{"formula": "tetragonal La2NTe", "sg": "P4/nmm, No. 129", "xc": "r2SCAN+rVV10", "density of states at the Fermi energy [per eV per atom]": 0.45}
{"formula": "monoclinic Sr4Ag5Zn2", "sg": "P2/m, No. 10", "xc": "r²SCAN", "density of states at the Fermi energy [per eV per atom]": 0.47}
{"formula": "cubic V3W", "sg": "Fm-3m, No. 225", "xc": "r²SCAN", "Fermi-level DOS including spin-orbit effects [per eV per atom]": 1.19, "atomization energy per atom with SOC [eV/atom]": 5.41}
{"formula": "K2PtCl6", "sg": "I4/m", "xc": "r2SCAN+rVV10", "me* [mₑ]": 0.69}
{"formula": "monoclinic Rb3LaBr6", "sg": "P21/c, No. 14", "xc": "r2SCAN+rVV10 shifted to the HSE06 gap", "n(0)": 1.66, "high-frequency dielectric constant ε∞": 2.76, "589 nm refractive index": 1.69, "optical anisotropy Δn in the long-wavelength limit": 0.008, "birefringence at 589 nm": 0.008, "Abbe's number": 37}
{"formula": "tetragonal Sr2Au4Sn3Ge", "sg": "P-4m2, No. 115", "xc": "r²SCAN", "Sr-site Vzz [×10²¹ V/m²]": 1.40, "Sr quadrupolar asymmetry parameter ηQ": 0.23, "modulus of the strontium nuclear quadrupole coupling e²Qq/h [MHz]": 10.3, "Sr NQR frequency ν_NQR (highest line) [MHz]": 1.72, "Ge-site Vzz [×10²¹ V/m²]": -6.85, "Ge quadrupolar asymmetry parameter ηQ": 0.00}
{"formula": "Ag5IF4", "sg": "C2/m", "xc": "r²SCAN", "average Bader charge of Ag [e]": 0.65, "average Bader charge of I [e]": -0.24, "average Bader charge of F [e]": -0.75}
{"formula": "trigonal CsAgTcCl6", "sg": "P-31c, No. 163", "xc": "r2SCAN+rVV10", "closest Tc–Cl contact distance [Å]": 2.36, "closest Ag–Cl contact distance [Å]": 2.73, "closest Cs–Cl contact distance [Å]": 3.41}
{"formula": "monoclinic K3NaHf2S6", "sg": "C2/m, No. 12", "xc": "r2SCAN+SOC", "valence-band ΔSO [eV]": 0.17, "spin splitting ΔEVB [meV]": 0.00, "valence-band spin-splitting coefficient α [eV Å]": 0.00, "energy separation of the spin-split conduction bands [meV]": 0.00, "SOC-induced spin-splitting parameter α (conduction band) [eV Å]": 0.00}
{"formula": "tetragonal TiRhPdSn", "sg": "I-4m2, No. 119", "xc": "r²SCAN", "real part of the dielectric function at 633 nm": 10, "absorptive part ε2 of the complex permittivity for 633 nm light": 20}
{"formula": "monoclinic Tl2PaI4Br2", "sg": "C2/m, No. 12", "xc": "r2SCAN+rVV10", "net magnetic moment μ [Bohr magnetons per atom]": 0.1}
{"formula": "SmCuP2", "sg": "I4/mmm", "xc": "r²SCAN", "450 nm reflectance [%]": 40, "550 nm reflectance [%]": 43, "633 nm reflectance [%]": 49, "650 nm reflectance [%]": 49}
{"formula": "monoclinic KGd(CO3)2", "sg": "C2/c, No. 15", "xc": "r²SCAN", "VB1–VB2 splitting in the spin channel of the VBM [eV]": 0.23}
{"formula": "Sc2Si3", "sg": "Fdd2", "xc": "r²SCAN", "CIELAB lightness L*": 80, "a* value": -1, "CIELAB yellow-blue coordinate b*": 2, "colour coordinate C* (CIELAB)": 2}
{"formula": "monoclinic NpP2ClO8", "sg": "C2/m, No. 12", "xc": "r²SCAN", "ΔEf [eV/atom]": -2.2}
{"formula": "Ba2AsS3Br", "sg": "Pnma", "xc": "r2SCAN+rVV10", "average Bader charge of Ba [e]": 1.51, "average Bader charge of As [e]": 0.73, "average Bader charge of S [e]": -0.99, "average Bader charge of Br [e]": -0.79}
{"formula": "monoclinic Sr3Pd2Sb4", "sg": "C2/m, No. 12", "xc": "r2SCAN+rVV10", "450 nm reflectance [%]": 42, "550 nm reflectance [%]": 42, "633 nm reflectance [%]": 45, "650 nm reflectance [%]": 45}
{"formula": "monoclinic SnC2O4 (tin oxalate)", "sg": "C2/c, No. 15", "xc": "r2SCAN+rVV10", "valence-band hole effective mass at an angle of 25° to c [mₑ]": 0.73, "mh* (25° from a*) [mₑ]": 9.0, "m*h,b [mₑ]": 13}
{"formula": "orthorhombic Pt5Ga2Al", "sg": "Pbam, No. 55", "xc": "r²SCAN", "closest Pt–Al contact distance [Å]": 2.52, "closest Pt–Ga contact distance [Å]": 2.59}
{"formula": "monoclinic AgAuP3", "sg": "C2/m, No. 12", "xc": "r²SCAN", "average Bader charge of Ag [e]": 0.21, "average Bader charge of Au [e]": -0.13, "average Bader charge of P [e]": -0.03}
{"formula": "orthorhombic Sr2RhCu3", "sg": "Fmmm, No. 69", "xc": "r²SCAN", "Rh-site Vzz [×10²¹ V/m²]": -2.26, "Rh quadrupolar asymmetry parameter ηQ": 0.16}
{"formula": "tetragonal SrAu4Al2", "sg": "I4/mmm, No. 139", "xc": "r²SCAN", "450 nm reflectance [%]": 62, "550 nm reflectance [%]": 65, "633 nm reflectance [%]": 66, "650 nm reflectance [%]": 66}
{"formula": "trigonal Cs3Sr2CaBr9", "sg": "P-3m1, No. 164", "xc": "r2SCAN+rVV10", "occupation n_5p per Cs atom": 6.0, "DOS-weighted average of E − E_VBM over occupied Cs 5p states [eV]": -6.72, "occupation n_4p per Br atom": 5.8, "DOS-weighted average of E − E_VBM over occupied Br 4p states [eV]": -0.94}
{"formula": "trigonal CsRb3Au6S5", "sg": "P31m, No. 157", "xc": "r2SCAN+rVV10 shifted to the HSE06 gap", "direct absorption onset at α = 1 μm⁻¹ [eV]": 3.22, "calculated blueshift of the absorption onset from the bandgap [eV]": 0.22, "direct absorption onset at α = 10 μm⁻¹ [eV]": 3.76, "direct absorption coefficient at 589 nm [per μm]": 0.00, "photovoltaic efficiency limit of a 0.5 μm film from direct optical transitions [%]": 2.7}
{"formula": "orthorhombic Sr2SiN2", "sg": "Cmce, No. 64", "xc": "r²SCAN", "⟨V_Bader⟩(Sr) [Å³]": 17.9, "⟨V_Bader⟩(Si) [Å³]": 15.8, "⟨V_Bader⟩(N) [Å³]": 19.6}
{"formula": "orthorhombic CuFeO(PO4)", "sg": "Pnma, No. 62", "xc": "r2SCAN+U", "electron mass parallel to the b-axis [mₑ]": 20}
{"formula": "triclinic C12H20Ca2CuN6O22", "sg": "P-1, No. 2", "xc": "r2SCAN+rVV10 shifted to the HSE06 gap", "n (λ = 589 nm, E at 37° to a)": 1.52, "refractive index at 589 nm in a direction 39° from the b axis": 1.74, "refractive index at 589 nm at 24° to the c axis": 1.79}
{"formula": "monoclinic MnSn5Se6", "sg": "C2/m, No. 12", "xc": "r2SCAN+rVV10 shifted to the HSE06 gap", "n(0)": 4.87, "high-frequency dielectric constant ε∞": 23.8, "589 nm refractive index": 5.54, "optical anisotropy Δn in the long-wavelength limit": 0.137, "birefringence at 589 nm": 0.283, "direct absorption onset at α = 1 μm⁻¹ [eV]": 0.67}
{"formula": "TiNi4Pt", "sg": "P6/mmm", "xc": "r²SCAN", "Ti 3d partial density of states at the Fermi level per eV per Ti atom": 0.13, "Ni 3d partial density of states at the Fermi level per eV per Ni atom": 0.74, "Pt 5d partial density of states at the Fermi level per eV per Pt atom": 0.23}
{"formula": "orthorhombic RbEuMnO3", "sg": "Cmcm, No. 63", "xc": "HSE06", "calculated band gap Eg [eV]": 1.7}
{"formula": "monoclinic NaMnGeF5", "sg": "C2/c, No. 15", "xc": "r2SCAN+U", "ΔEf [eV/atom]": -2.6}
{"formula": "NaHgAuSe2", "sg": "Pccm", "xc": "r2SCAN+rVV10 shifted to the HSE06 gap", "n(0)": 2.68, "high-frequency dielectric constant ε∞": 7.19, "589 nm refractive index": 3.04, "optical anisotropy Δn in the long-wavelength limit": 0.262, "birefringence at 589 nm": 0.394, "direct absorption onset at α = 1 μm⁻¹ [eV]": 2.32}